{"compound": "GeSb4Se7", "space_group": "P-3m1", "system": "+0.5% [1-100] uniaxial strain", "method": "SCAN+rVV10", "volume [Å³ per atom]": 26.3}